{"compound": "monoclinic CaSe₂Sn", "space_group": "C2/m, #12", "method": "DFT (r2SCAN)", "density [g/cm³]": 4.903, "mean distance to the nearest neighbour [Å]": 2.989, "mean distance from Sn to its 6 nearest neighbours [Å]": 2.993}
{"compound": "tetragonal yttrium sulfide fluoride", "space_group": "P4/nmm, #129", "experiment": "density 4.79 g/cm³ (tetragonal PbFCl type, X-ray density), a = 3.77, c = 6.8 Å (α (PbFCl type), X-ray powder diffraction)", "method": "hybrid DFT (HSE06)", "density [g/cm³]": 4.011, "mean distance to the nearest neighbour [Å]": 2.659, "lattice constant a [Å]": 4.400, "lattice constant c [Å]": 5.986, "mean distance from the S site to its 4 nearest neighbours [Å]": 2.666}